the reaction Ru(dmpd)2* + H* → Ru(dmpd)* + Hdmpd* on Ru(0001), Hdmpd: 2,4-dimethyl-1,3-pentadiene, dmpd: 2,4-dimethylpentadienyl; harmonic transition-state theory on optB88-vdW//rev-vdW-DF2 (remark: the same calculation in rev-vdW-DF2 missed its lab check on barriers; the saddle is only one stage's, and another may be higher; DFT didn't follow the whole path); log10 of the forward rate constant in site⁻¹ s⁻¹ at 200 °C and unit coverages: 3.6; log10 of the forward rate constant in site⁻¹ s⁻¹ at 300 °C and unit coverages: 5.3; log10 of the forward rate constant in site⁻¹ s⁻¹ at 400 °C and unit coverages: 6.5; log10 k_b (s⁻¹ per site, unit coverages) at 300 °C: -17.9
dissociation of adsorbed CN into C and N adatoms on the Al-terminated RuAl(100) surface; harmonic transition-state theory on RPBE//rev-vdW-DF2; log10 k_fwd (s⁻¹) at 200 °C: -15.8; log10 k_fwd (s⁻¹) at 300 °C: -11.1; log10 k_fwd (s⁻¹) at 400 °C: -7.8; log10 k_b (s⁻¹ per site, unit coverages) at 300 °C: -1.0
reaction Al(C2H5)* + H* → Al* + C2H6* on Al-terminated γ-TiAl(110); harmonic transition-state theory on rev-vdW-DF2 (remark: this method missed its lab check on barriers); log10 of the forward rate constant in site⁻¹ s⁻¹ at 200 °C and unit coverages: -9.3; log10 of the forward rate constant in site⁻¹ s⁻¹ at 300 °C and unit coverages: -5.3; log10 of the forward rate constant in site⁻¹ s⁻¹ at 400 °C and unit coverages: -2.6; log10 k_b (s⁻¹ per site, unit coverages) at 300 °C: 1.6
dissociation of adsorbed RhO(CH2CHCH2) into adsorbed Rh(CH2CHCH2) and O on Rh(111); harmonic transition-state theory on r2SCAN+rVV10//rev-vdW-DF2 (remark: the same calculation in rev-vdW-DF2 missed its lab check on barriers; the slab's lower magnetic state isn't used); log10 k_fwd (s⁻¹) at 200 °C: 11.1; log10 k_fwd (s⁻¹) at 300 °C: 11.4; log10 k_fwd (s⁻¹) at 400 °C: 11.6; log10 k_b (s⁻¹ per site, unit coverages) at 300 °C: 11.1